formula	case	theory	remark	result
KAuO2(011) deposited on Ba4Ta2O9(10-12)	-	r2SCAN+rVV10 with HSE06 band edges	-	barrier height for holes going from the film to the substrate 0.12 eV; barrier height for electrons going from the substrate to the film -2.58 eV
SrIn2P2(10-10)/KDyS2(10-14)	-	r2SCAN+rVV10	-	work per unit area to separate the interface into two free surfaces 0.67 J m-2; shortest distance across the interface 2.52 angstrom; interfacial dipole shift 0.43 eV
R-3 BaSnF6(01-12) on Pn-3m Ag2O(100)	-	r2SCAN+rVV10	-	shortest distance across the interface 2.49 angstrom; interfacial dipole shift 0.48 eV
N-for-Ge/Si substitution at the Ti5Si3(0001)/Si0.5Ge0.5(111) heterointerface	1.88×10¹⁴ per cm²	HSE06	another sort of site lies lower; a lone dopant may differ; an idealized interface; the same calculation in r2SCAN failed its lab check	change in electron barrier height upon doping -0.10 eV
Ag(111) on B-ended MgB2(0001) (aluminium diboride structure)	-	r2SCAN+rVV10	-	interface spacing 2.07 angstrom
amorphous Al0.6Ta0.4O1.9/Ge heterojunction	-	r2SCAN with hybrid band edges	a learned potential made the glass; this method failed its lab check	conduction band discontinuity (insulator relative to the semiconductor) 2.31 eV; valence band discontinuity (hole barrier) 3.56 eV
amorphous Sc0.6Nb0.4O1.38N0.35 on GaN	-	r2SCAN with hybrid band edges	a learned potential made the glass	valence band discontinuity (hole barrier) 0.028 eV
C49-TiSi2/Si(100) Schottky junction, with interfacial Pd	-	r2SCAN with HSE06 band edges	this method failed its lab check	Schottky barrier Φ_n 0.92 eV; Schottky barrier Φ_p 0.20 eV
LaGa0.5Sc0.5O3/AgTa0.5Nb0.5O3 heterojunction, coherently strained to (001)-oriented LaGa0.5Sc0.5O3	-	a dielectric-dependent hybrid+SOC	-	barrier height for holes going from the first layer to the second layer -0.702 eV; calculated energy gap of the first layer 6.556 eV; calculated energy gap of the second layer 2.722 eV
InP/AlP0.25Sb0.75 heterojunction, coherently strained to (001)-oriented InP	-	HSE06+SOC	-	barrier height for electrons going from the first layer to the second layer 0.551 eV; barrier height for holes going from the first layer to the second layer -0.657 eV; calculated energy gap of the first layer 1.384 eV; calculated energy gap of the second layer 1.278 eV
film of NiAl(110) on wurtzite-type ZnO(11−20)	-	r2SCAN+rVV10 with HSE06 band edges	-	Schottky barrier Φ_n -0.08 eV
film of Cu(001) on Si3N4(0001) (β-silicon nitride type)	-	r2SCAN+rVV10	-	interface spacing 1.47 angstrom